Simulation summary

Formula, System, Theory, Remark, Result
amorphous indium gallium zinc oxide with an atomic ratio of In:Ga:Zn = 1:2:1, "O atom (bonded to 3 Ga; 1.65 Å from the defect) at interstitial H (charge +1; as a hydroxyl; nearest metals Ga at 2.3 Å, In at 2.6 Å, Ga at 2.8 Å, Ga at 2.8 Å and Ga at 2.9 Å)", r²SCAN, "not checked against measurements; a learned potential made the glass; without the cell's charged background, about 0.2 eV higher per unit of positive charge; with the core hole its sign may differ", "initial-state oxygen 1s core-electron binding energy minus its mean value in the film without defects 0.36 eV; O 1s BE shift (initial state only, same atom, defective minus pristine) 0.45 eV"
non-crystalline Ga-Zn oxide of metal composition Ga:Zn = 5:1, "O atom (bonded to 3 Ga; 3.42 Å from the defect) at an O vacancy (charge +2; the missing O was bonded to 3 Ga; nearest metals Ga at 2.0 Å, Ga at 2.2 Å, Ga at 2.2 Å, Ga at 3.1 Å and Ga at 3.6 Å)", r²SCAN, "not checked against measurements; a learned potential made the glass; without the cell's charged background, about 0.2 eV higher per unit of positive charge; with the core hole its sign may differ", "initial-state oxygen 1s core-electron binding energy minus its mean value in the film without defects 0.41 eV; O 1s BE shift (initial state only, same atom, defective minus pristine) 0.34 eV"
amorphous indium gallium zinc oxide with an atomic ratio of In:Ga:Zn = 3:2:1, "O atom (bonded to 1 Ga and 3 Zn; 2.73 Å from the defect) at an O vacancy (charge +2; the missing O was bonded to 1 In, 1 Ga and 2 Zn; nearest metals In at 2.2 Å, Zn at 2.3 Å, Ga at 2.5 Å, Zn at 2.6 Å and In at 3.6 Å)", r²SCAN, "not checked against measurements; a learned potential made the glass; includes a lasting rearrangement of the glass; without the cell's charged background, about 0.2 eV higher per unit of positive charge; with the core hole its sign may differ", "initial-state oxygen 1s core-electron binding energy minus its mean value in the film without defects 0.49 eV; O 1s BE shift (initial state only, same atom, defective minus pristine) 0.50 eV"
non-crystalline Ga-Zn oxide of metal composition Ga:Zn = 1:5, "O atom (neighbours Ga at 1.85 Å (which has 4 O), Zn at 1.94 Å (4 O), Zn at 1.99 Å (4 O); 2.36 Å from the defect) at an O vacancy (charge +2; the missing O was bonded to 1 Ga and 2 Zn; nearest metals Zn at 2.0 Å, Zn at 2.7 Å, Ga at 2.7 Å, Zn at 2.8 Å and Zn at 3.0 Å)", r²SCAN, "not checked against measurements; a learned potential made the glass; includes a lasting rearrangement of the glass; without the cell's charged background, about 0.2 eV higher per unit of positive charge; with the core hole its sign may differ", "initial-state oxygen 1s core-electron binding energy minus its mean value in the film without defects -0.01 eV; O 1s BE shift (initial state only, same atom, defective minus pristine) 0.45 eV"
amorphous In-Ga-Zn oxide (In:Ga:Zn = 1:1:4), "O atom (bonded to 4 Zn; 3.55 Å from the defect) at an O vacancy (charge +2; the missing O was bonded to 1 Ga and 2 Zn; nearest metals Zn at 2.1 Å, Zn at 2.3 Å, Ga at 2.9 Å, Zn at 3.1 Å and Zn at 3.2 Å)", r²SCAN, "not checked against measurements; a learned potential made the glass; without the cell's charged background, about 0.2 eV higher per unit of positive charge; with the core hole its sign may differ", "initial-state oxygen 1s core-electron binding energy minus its mean value in the film without defects 0.06 eV; O 1s BE shift (initial state only, same atom, defective minus pristine) -0.03 eV"
non-crystalline In-Ga oxide of metal composition In:Ga = 1:5, "O atom (of a hydroxyl; neighbours Ga at 1.97 Å (which has 5 O), Ga at 2.10 Å (5 O), Ga at 2.23 Å (5 O); H at 0.964 Å; 0.96 Å from the defect) at interstitial H (charge -1; as a hydroxyl; nearest metals Ga at 2.6 Å, Ga at 2.6 Å, Ga at 2.7 Å, Ga at 2.8 Å and Ga at 3.0 Å)", r²SCAN, "not checked against measurements; a learned potential made the glass; metals trap two of the electrons, and in HSE06 such forms are almost never as stable as charge +1; includes a lasting rearrangement of the glass; without the cell's charged background, about 0.2 eV higher per unit of positive charge; with the core hole its sign may differ", "initial-state oxygen 1s core-electron binding energy minus its mean value in the film without defects 0.91 eV; O 1s BE shift (initial state only, same atom, defective minus pristine) 1.57 eV"
non-crystalline In-Ga oxide of metal composition In:Ga = 2:1, "O atom (bonded to 2 In and 2 Ga; to 2 In and 1 Ga without the defect; 3.62 Å from the defect) at interstitial H (charge +1; as a hydroxyl; nearest metals Ga at 2.4 Å, In at 2.6 Å, Ga at 2.9 Å, In at 2.9 Å and In at 3.1 Å)", r²SCAN, "not checked against measurements; a learned potential made the glass; without the cell's charged background, about 0.2 eV higher per unit of positive charge; with the core hole its sign may differ", "initial-state oxygen 1s core-electron binding energy minus its mean value in the film without defects -0.09 eV; O 1s BE shift (initial state only, same atom, defective minus pristine) 0.18 eV"
amorphous In-Ga-Zn oxide (In:Ga:Zn = 1:4:1), "O atom (bonded to 1 In and 2 Ga; 1.81 Å from the defect) at interstitial H (charge -1; as a hydroxyl; nearest metals Ga at 2.5 Å, Ga at 2.5 Å, Ga at 2.7 Å, Ga at 2.9 Å and Zn at 2.9 Å)", r²SCAN, "not checked against measurements; a learned potential made the glass; metals trap two of the electrons, and in HSE06 such forms are almost never as stable as charge +1; includes a lasting rearrangement of the glass; without the cell's charged background, about 0.2 eV higher per unit of positive charge; with the core hole its sign may differ", "initial-state oxygen 1s core-electron binding energy minus its mean value in the film without defects -0.28 eV; O 1s BE shift (initial state only, same atom, defective minus pristine) 0.07 eV"
amorphous indium gallium zinc oxide with an atomic ratio of In:Ga:Zn = 2:3:1, "O atom (neighbours Ga at 1.85 Å (which has 5 O), In at 2.09 Å (4 O), In at 2.12 Å (6 O); 3.87 Å from the defect) at interstitial H (charge -1; as H on metal; nearest metals Ga at 1.6 Å, In at 2.0 Å, Zn at 3.0 Å, Ga at 3.1 Å and In at 3.5 Å)", r²SCAN, "not checked against measurements; a learned potential made the glass; usually not the lowest form at this charge; includes a lasting rearrangement of the glass; without the cell's charged background, about 0.2 eV higher per unit of positive charge; with the core hole its sign may differ", "initial-state oxygen 1s core-electron binding energy minus its mean value in the film without defects -0.59 eV; O 1s BE shift (initial state only, same atom, defective minus pristine) -0.41 eV"
amorphous indium gallium zinc oxide with an atomic ratio of In:Ga:Zn = 4:2:3, "O atom (bonded to 2 In and 1 Zn; 3.05 Å from the defect) at an O vacancy (charge +2; the missing O was bonded to 4 In; nearest metals In at 2.3 Å, In at 2.5 Å, In at 2.6 Å, Zn at 3.2 Å and In at 3.4 Å)", r²SCAN, "not checked against measurements; a learned potential made the glass; without the cell's charged background, about 0.2 eV higher per unit of positive charge; with the core hole its sign may differ", "initial-state oxygen 1s core-electron binding energy minus its mean value in the film without defects -0.50 eV; O 1s BE shift (initial state only, same atom, defective minus pristine) 0.12 eV"
amorphous indium gallium zinc oxide with an atomic ratio of In:Ga:Zn = 1:3:6, "O atom (bonded to 1 In, 1 Ga and 2 Zn; 3.88 Å from the defect) at an O vacancy (charge +2; the missing O was bonded to 2 Ga and 1 Zn; nearest metals Ga at 1.8 Å, Zn at 1.9 Å, Ga at 2.7 Å, In at 3.1 Å and Zn at 3.1 Å)", r²SCAN, "not checked against measurements; a learned potential made the glass; without the cell's charged background, about 0.2 eV higher per unit of positive charge; with the core hole its sign may differ", "initial-state oxygen 1s core-electron binding energy minus its mean value in the film without defects 0.07 eV; O 1s BE shift (initial state only, same atom, defective minus pristine) -0.09 eV"
amorphous InGaZnO4, "O atom (bonded to 1 In, 1 Ga and 2 Zn; 2.69 Å from the defect) at an O vacancy with one H 2.3 Å away (charge -1; as H on metal; the missing O was bonded to 1 In and 2 Ga; the metals nearest to the vacant site are Ga at 1.5 Å, Zn at 1.6 Å, Zn at 2.3 Å, Ga at 2.5 Å and Ga at 3.0 Å)", r²SCAN, "not checked against measurements; a learned potential made the glass; metals trap two of the electrons, and in HSE06 such forms are almost never as stable as charge +1; without the cell's charged background, about 0.2 eV higher per unit of positive charge; with the core hole its sign may differ", "initial-state oxygen 1s core-electron binding energy minus its mean value in the film without defects 0.50 eV; O 1s BE shift (initial state only, same atom, defective minus pristine) 0.12 eV"
non-crystalline In-Ga oxide of metal composition In:Ga = 1:2, "O atom (bonded to 2 In and 2 Ga; 3.08 Å from the defect) at interstitial H (charge -1; as a hydroxyl; nearest metals Ga at 2.5 Å, Ga at 2.6 Å, In at 2.8 Å, In at 3.0 Å and In at 3.1 Å)", r²SCAN, "not checked against measurements; a learned potential made the glass; metals trap two of the electrons, and in HSE06 such forms are almost never as stable as charge +1; includes a lasting rearrangement of the glass; without the cell's charged background, about 0.2 eV higher per unit of positive charge; with the core hole its sign may differ", "initial-state oxygen 1s core-electron binding energy minus its mean value in the film without defects -0.14 eV; O 1s BE shift (initial state only, same atom, defective minus pristine) 0.21 eV"
non-crystalline Ga-Zn oxide of metal composition Ga:Zn = 1:1, "O atom (neighbours Ga at 1.79 Å (which has 4 O), Zn at 1.96 Å (4 O), Zn at 1.99 Å (4 O)), defect-free, melt-quenched sample 4", r²SCAN, not checked against measurements; a learned potential made the glass, initial-state oxygen 1s core-electron binding energy minus its mean value in the film without defects -0.53 eV
non-crystalline In-Ga oxide of metal composition In:Ga = 3:1, "O atom (bonded to 3 In and 1 Ga; 2.88 Å from the defect) at interstitial H (charge +1; as a hydroxyl; nearest metals Ga at 2.4 Å, In at 2.6 Å, In at 2.7 Å, In at 2.8 Å and In at 3.1 Å)", r²SCAN, "not checked against measurements; a learned potential made the glass; without the cell's charged background, about 0.2 eV higher per unit of positive charge; with the core hole its sign may differ", "initial-state oxygen 1s core-electron binding energy minus its mean value in the film without defects -0.06 eV; O 1s BE shift (initial state only, same atom, defective minus pristine) 0.15 eV"
amorphous In-Zn oxide (In:Zn = 2:1), "O atom (bonded to 3 In and 1 Zn; 3.00 Å from the defect) at interstitial H (charge +1; as a hydroxyl; nearest metals Zn at 2.4 Å, In at 2.6 Å, In at 2.8 Å, In at 2.8 Å and In at 3.4 Å)", r²SCAN, "not checked against measurements; a learned potential made the glass; includes a lasting rearrangement of the glass; without the cell's charged background, about 0.2 eV higher per unit of positive charge; with the core hole its sign may differ", "initial-state oxygen 1s core-electron binding energy minus its mean value in the film without defects 0.56 eV; O 1s BE shift (initial state only, same atom, defective minus pristine) 0.09 eV"
amorphous indium gallium zinc oxide with an atomic ratio of In:Ga:Zn = 5:1:6, "O atom (neighbours Zn at 1.90 Å (which has 4 O), Zn at 1.90 Å (4 O), Zn at 2.00 Å (4 O), Zn at 2.05 Å (4 O)), defect-free, melt-quenched sample 6", r²SCAN, not checked against measurements; a learned potential made the glass, initial-state oxygen 1s core-electron binding energy minus its mean value in the film without defects -0.05 eV
amorphous indium gallium zinc oxide with an atomic ratio of In:Ga:Zn = 2:1:1, "O atom (bonded to 2 Ga and 1 Zn; 3.07 Å from the defect) at an O vacancy with one H 2.1 Å away (charge -1; as H on metal; the missing O was bonded to 2 In and 1 Ga; the metals nearest to the vacant site are Ga at 1.5 Å, In at 1.7 Å, In at 2.3 Å, Ga at 3.8 Å and In at 3.9 Å)", r²SCAN, "not checked against measurements; a learned potential made the glass; metals trap two of the electrons, and in HSE06 such forms are almost never as stable as charge +1; without the cell's charged background, about 0.2 eV higher per unit of positive charge; with the core hole its sign may differ", "initial-state oxygen 1s core-electron binding energy minus its mean value in the film without defects 0.17 eV; O 1s BE shift (initial state only, same atom, defective minus pristine) -0.18 eV"
amorphous indium gallium zinc oxide with an atomic ratio of In:Ga:Zn = 2:1:2, "O atom (bonded to 1 In and 3 Zn; 3.07 Å from the defect) at interstitial H (charge -1; as a hydroxyl; nearest metals Zn at 2.6 Å, In at 2.6 Å, In at 2.9 Å, In at 2.9 Å and In at 3.0 Å)", r²SCAN, "not checked against measurements; a learned potential made the glass; it may ionize in a larger cell; metals trap two of the electrons, and in HSE06 such forms are almost never as stable as charge +1; without the cell's charged background, about 0.2 eV higher per unit of positive charge; with the core hole its sign may differ", "initial-state oxygen 1s core-electron binding energy minus its mean value in the film without defects -0.30 eV; O 1s BE shift (initial state only, same atom, defective minus pristine) -0.21 eV"
non-crystalline In-Ga oxide of metal composition In:Ga = 1:1, "O atom (bonded to 3 In and 1 Ga; 3.21 Å from the defect) at an O vacancy holding one H (charge -1; as H on metal; the missing O was bonded to 4 In; nearest metals In at 2.0 Å, In at 2.1 Å, In at 2.3 Å, In at 2.4 Å and In at 3.8 Å)", r²SCAN, "not checked against measurements; a learned potential made the glass; it may ionize in a larger cell; metals trap two of the electrons, and in HSE06 such forms are almost never as stable as charge +1; without the cell's charged background, about 0.2 eV higher per unit of positive charge; with the core hole its sign may differ", "initial-state oxygen 1s core-electron binding energy minus its mean value in the film without defects -0.13 eV; O 1s BE shift (initial state only, same atom, defective minus pristine) 0.03 eV"
amorphous indium gallium zinc oxide with an atomic ratio of In:Ga:Zn = 1:1:2, "O atom (bonded to 1 In and 3 Zn; 3.26 Å from the defect) at an O vacancy with one H 3.1 Å away (charge -1; as H on metal; the missing O was bonded to 1 In, 1 Ga and 2 Zn; the metals nearest to the vacant site are In at 1.7 Å, In at 2.1 Å, Zn at 2.2 Å, Ga at 2.7 Å and Zn at 3.2 Å)", r²SCAN, "not checked against measurements; a learned potential made the glass; metals trap two of the electrons, and in HSE06 such forms are almost never as stable as charge +1; includes a lasting rearrangement of the glass; without the cell's charged background, about 0.2 eV higher per unit of positive charge; with the core hole its sign may differ", "initial-state oxygen 1s core-electron binding energy minus its mean value in the film without defects -0.05 eV; O 1s BE shift (initial state only, same atom, defective minus pristine) 0.09 eV"
amorphous ZrO₂ film between (111)-oriented platinum electrodes, model's only O atom bonded to five Zr in the amorphous ZrO2 in a stack, PBEsol on r²SCAN geometries, atoms' shifts narrowly missed their lab check; one small model of the interface; the shift's zero is unsure by a few tenths of an eV, initial-state O 1s binding-energy shift (relative to the mean line 3 to 5.5 Å from the metal in the amorphous ZrO2) -0.15 eV
amorphous In-Zn oxide (In:Zn = 1:3), "O atom (bonded to 1 In and 3 Zn; to 2 In and 2 Zn without the defect; 3.86 Å from the defect) at interstitial H (charge -1; as a hydroxyl; nearest metals Zn at 2.4 Å, Zn at 2.9 Å, In at 2.9 Å, Zn at 2.9 Å and In at 3.0 Å)", r²SCAN, "not checked against measurements; a learned potential made the glass; it may ionize in a larger cell; metals trap two of the electrons, and in HSE06 such forms are almost never as stable as charge +1; includes a lasting rearrangement of the glass; without the cell's charged background, about 0.2 eV higher per unit of positive charge; with the core hole its sign may differ", "initial-state oxygen 1s core-electron binding energy minus its mean value in the film without defects -0.60 eV; O 1s BE shift (initial state only, same atom, defective minus pristine) -0.77 eV"
amorphous In-Ga-Zn oxide (In:Ga:Zn = 5:1:3), "O atom (bonded to 1 In, 1 Ga and 2 Zn; 3.26 Å from the defect) at interstitial H (charge +1; as a hydroxyl; nearest metals Ga at 2.3 Å, In at 2.5 Å, Ga at 2.8 Å, In at 2.9 Å and Zn at 3.0 Å)", r²SCAN, "not checked against measurements; a learned potential made the glass; includes a lasting rearrangement of the glass; without the cell's charged background, about 0.2 eV higher per unit of positive charge; with the core hole its sign may differ", "initial-state oxygen 1s core-electron binding energy minus its mean value in the film without defects -0.21 eV; O 1s BE shift (initial state only, same atom, defective minus pristine) 0.01 eV"